Computed values

Within PBEsol, the (1 0 0) face of RhFe5 [C2/m] (8.6 Å thick layer) is found to have a specific surface energy of 2.8 J/m². Within r²SCAN+rVV10, the (11-20) face of CoFe2 [P-3m1] (7.9 Å thick layer) (remark: doubtful: it includes the strain energy of another functional's geometry) is found to have a specific surface energy of 3.0 J/m². Ta7Mo [Cmmm] was studied in r2SCAN, where its electronic density of states near the Fermi level (within about 0.4 eV) equals 1.158 states/eV per atom. Ti5Si3O [P63/mcm] was studied in r²SCAN+D3(BJ)-ATM, where its E_form equals -1.4 eV atom⁻¹. The (11-20) face of AlIn3As4 [P3m1] (8.4 Å thick layer) was studied in HISS, where its ionization energy equals 5.8 eV. Within PBEsol+DMFT, a Va_Ru^{0} center in RuTiBa2O6 [P4/mmm] (40 atoms per supercell) is found to have a maximum dynamically screened moment of a d shell in the paramagnetic state of 1.708 μ_B and a highest instantaneous on-site magnetic moment of the d electrons of 2.272 μ_B. Within HSE06, a (101) film of Ag2In (about 8 Å thick ({610} on the underlying cubic axes), with Sn for the outermost In) is found to have a theoretical E_gap of 0.0 eV. The (10-10) face of CoAgRb2Cl6 [P-3m1] (17.8 Å thick layer) was studied in N12-SX, where its theoretical minimum direct energy gap equals 2.765 eV. The (11-20) face of RhIrMg4Ge2 [P-6m2] (4.3 Å thick layer) was studied in r2SCAN, where its specific surface energy equals 1.2 J/m². A S_Te center (3-fold site) in AgTe3I [Pmna] (1 of 24 replaced) was studied in DD-RSH-CAM, where its theoretical widest DOS gap near the Fermi level EF equals 1.866 eV and its theoretical E_LUMO − E_HOMO equals 1.866 eV. A neutral Au-on-Al antisite in HfAuAl [F-43m] (48-atom cell, from the pure elements) was studied in r²SCAN+D3(BJ)-ATM (remark: doubtful), where its formation enthalpy equals 1.4 eV. Within TASK, AlPtMnTi [F-43m] is found to have a theoretical minimum direct energy gap of 0.737 eV.